Simulation summary

| crystal | system | method | remark | reaction energy from the separated reactants to the adsorbed products [eV] |
|---|---|---|---|---|
| bare TiN(100) | reaction Ru(EtCp)(NC4H4) → Ru(NC4H4)* + EtCp* (Ru(EtCp)(NC4H4) = (ethylcyclopentadienyl)(pyrrolyl)ruthenium), 1.16 nm² cell | RPBE//r²SCAN+rVV10 | not checked against measurements | 1.06 |
| a-HfO₂ with a surface OH coverage of 6.7 per nm² | reaction GeCl4 → GeCl3* + Cl*, in-plane cell area 1.19 nm² | ωB97M-V//r²SCAN+rVV10 | not checked against measurements; one patch of a glass that a learned potential made | -1.50 |